Calculated properties

r2SCAN+rVV10 gives a surface Al atom (bonded to 5 O, and to O of the adsorbate; 2.0 Å below the adsorbate-free surface's top heavy atom) beside intact adsorbed butanal on a-Al₂O₃ functionalized with OH at 7.2 groups/nm² (adsorbate coverage of 0.90 per nm²) (remark: one small patch, and a learned potential made the glass; the surface is metastable, as it has a lower form) a shortest bond length Al-O of 1.83 Å, a longest bond length Al-O of 2.07 Å and a bond length Al-O (to the adsorbate) of 1.98 Å.